alpha-quartz SiO2 (space group P3221), As on Si's site next to B on Si's site, charge +1, spin 1/2, about C1 symmetry, nucleus: As with 4 O at 1.66 to 1.68 Å, part of the defect, 3.92 Å from the atom with the most spin / r2SCAN on HSE06 geometries (remark: HSE06, which gave the structure, may spread the hole too far) / ⁷⁵As nuclear quadrupole coupling constant -35.1 MHz / Voronoi atomic spin population ρ -0.001 electrons
zinc-blende gallium monoarsenide, point defect O_{As}, charge 0, spin 1/2, about C3v symmetry, nucleus: As with 4 Ga at 2.45 to 2.48 Å, 8.33 Å from the atom with the most spin, mean of 6 alike / r2SCAN on HSE06 geometries (remark: this charge is never the stable one) / ⁷⁵As nuclear quadrupole coupling constant 12.7 MHz / Voronoi atomic spin population ρ 0.003 electrons